r²SCAN + spin-orbit coupling predicts that Ba3SrBe2O6 in P-3m1 has a SOC-induced valence-band spin splitting of 0.00 meV, a spin-splitting parameter α of the valence band of 0.00 eV Å, a spin splitting Δ_CB of 0.00 meV and a CB spin-splitting coefficient α of 0.00 eV Å.
r2SCAN gives Mg2AgAu4Sn in R-3m a plasma frequency ω_p of 7.02 eV, a Fermi velocity v_F (rms) of 11.4 ×10⁵ m/s, a ρλ of 11.8 ×10⁻¹⁶ Ω m², a smallest intraband plasma frequency of 6.78 eV, a highest plasma frequency ω_p in any direction of 7.14 eV and a ρλ along the most favorable axis of 11.4 ×10⁻¹⁶ Ω m².
r2SCAN predicts that Ag10In6Ga in P-31m has an ε″ (interband, 0.5 eV) of 126, an ε″ (interband, 0.75 eV) of 66, an ε″ (interband, 1 eV) of 48, an ε″ (interband, 1.25 eV) of 36, an ε″ (interband, 1.5 eV) of 28 and an ε″ (interband, 2 eV) of 20.
r²SCAN+U predicts that InUF6 in Fm-3m has a nearest-neighbour U–F distance of 2.09 Å and a nearest-neighbour In–F distance of 2.71 Å.